Computed values

RPBE on r²SCAN geometries gives substitutional Ru on the Ta site in amorphous Ta50C25N25 (average over sites) (remark: not checked against measurements; a learned potential made the glass) a substitutional defect formation energy (bulk Ru and bulk Ta reservoirs) of 1.12 eV.
r²SCAN+rVV10 on rescaled rev-vdW-DF2 geometries gives chlorine incorporated at one Si lattice site 4.2 Å beneath the TaSi2(10-12) surface (Si-terminated) (remark: the same calculation in rev-vdW-DF2 missed its lab check on pure metals) a formation energy of substitutional Cl on the Si site relative to HCl(g) − 1/2 H2(g) and Si(s) of 3.48 eV.
RPBE on r²SCAN geometries predicts that substitutional Ru on the Ni site in amorphous Ni60Nb40 (average over sites) (remark: not checked against measurements; a learned potential made the glass; only 2 sites gave a value) has a substitutional defect formation energy (bulk Ru and bulk Ni reservoirs) of 0.17 eV.
rev-vdW-DF2 gives the RuAl(110) slab with one Ga atom substituted at the Ru site 4.2 Å below its Al/Ru-terminated surface (remark: this method missed its lab check on pure metals) a reaction energy of Ga-for-Ru substitution by GaH3 gas, with 3/2 H2(g) and solid Ru as by-products of -0.91 eV.
rev-vdW-DF2 predicts that substitutional I at a site 2.1 Å below the Ru(0001) surface (remark: this method missed its lab check on pure metals) has a formation energy of substitutional I on the Ru site relative to HI(g) − 1/2 H2(g) and Ru(s) of 3.65 eV and a segregation energy relative to the equivalent site 4.2 Å below the surface (negative if this site is favored) of 0.08 eV.
r²SCAN+rVV10 on rescaled rev-vdW-DF2 geometries gives substitutional In at a site 4.1 Å below the Cu(111) surface (remark: the same calculation in rev-vdW-DF2 missed its lab check on pure metals) a reaction energy of In-for-Cu substitution by InH3 gas, with 3/2 H2(g) and solid Cu as by-products of -1.61 eV.
RPBE on rescaled rev-vdW-DF2 geometries predicts that B in place of one Si atom 1.9 Å below the Co/Si-terminated CoSi2(110) surface (remark: the same calculation in rev-vdW-DF2 missed its lab check on pure metals) has a reaction energy of B-for-Si substitution by BH3 gas, with 3/2 H2(g) and solid Si as by-products of 0.27 eV and a segregation energy relative to the equivalent site 3.8 Å below the surface (negative if this site is favored) of -0.25 eV.
r²SCAN+rVV10 on rescaled rev-vdW-DF2 geometries gives Br substituting for one Si atom in the top layer of the Ni/Si-terminated NiSi(111) surface (lattice parameters b < a < c) (remark: the same calculation in rev-vdW-DF2 missed its lab check on pure metals; metastable, as the impurity lies lower away from the site) a formation energy of substitutional Br on the Si site relative to HBr(g) − 1/2 H2(g) and Si(s) of -0.07 eV and a segregation energy relative to the equivalent site 4.9 Å below the surface (negative if this site is favored) of -3.49 eV.
rev-vdW-DF2 gives one Cu atom filling a single Al vacancy 4.1 Å beneath the Al/Co-terminated (110) facet of CoAl (remark: this method missed its lab check on pure metals) a ΔE_sub (Cu from Cu(s), Al to Al(s)) of 1.80 eV.
r²SCAN+rVV10 on rescaled rev-vdW-DF2 geometries gives hafnium incorporated at one Si lattice site 3.2 Å beneath the Mo3Si(110) surface (Si-terminated) (remark: the same calculation in rev-vdW-DF2 missed its lab check on pure metals) a ΔE_sub (Hf from Hf(s), Si to Si(s)) of 1.94 eV.
RPBE on rescaled rev-vdW-DF2 geometries predicts that Al/Ni-terminated NiAl(110) with one outermost Al atom replaced by I (I shifts off the site during geometry optimization) (remark: the same calculation in rev-vdW-DF2 missed its lab check on pure metals; metastable, as the impurity lies lower away from the site) has a formation energy of substitutional I on the Al site relative to HI(g) − 1/2 H2(g) and Al(s) of 0.91 eV and a segregation energy relative to the equivalent site 4.2 Å below the surface (negative if this site is favored) of -4.07 eV.
r²SCAN+rVV10 on rescaled rev-vdW-DF2 geometries predicts that In in place of one Si atom 3.1 Å below the Si-terminated C54-TiSi2(111) surface (axes a < b < c) (remark: the same calculation in rev-vdW-DF2 missed its lab check on pure metals; the clean surface is partly reconstructed) has a reaction energy of In-for-Si substitution by InH3 gas, with 3/2 H2(g) and solid Si as by-products of -0.57 eV and a segregation energy relative to the equivalent site 4.4 Å below the surface (negative if this site is favored) of -0.13 eV.
BEEF-vdW on rescaled rev-vdW-DF2 geometries predicts that Ti in place of one Mo atom 4.6 Å below the Si-terminated hexagonal MoSi2(10-11) surface (remark: the same calculation in rev-vdW-DF2 missed its lab check on pure metals) has a ΔE_sub (Ti from Ti(s), Mo to Mo(s)) of -0.24 eV.
RPBE on r²SCAN geometries gives substitutional W on the Ru site in amorphous Ru70Ta30 (average over sites) (remark: not checked against measurements; a learned potential made the glass) a substitutional defect formation energy (bulk W and bulk Ru reservoirs) of 0.40 eV.
r2SCAN predicts that Pd on Ta's site in amorphous Ta4N5 (mean over sites) (remark: not checked against measurements; a learned potential made the glass) has a substitutional defect formation energy (bulk Pd and bulk Ta reservoirs) of 1.81 eV.
rev-vdW-DF2 predicts that Ru in place of one Al atom 5.3 Å below the Al-terminated Al3Ta(110) surface (remark: this method missed its lab check on pure metals) has a ΔE_sub (Ru from Ru(s), Al to Al(s)) of 0.74 eV.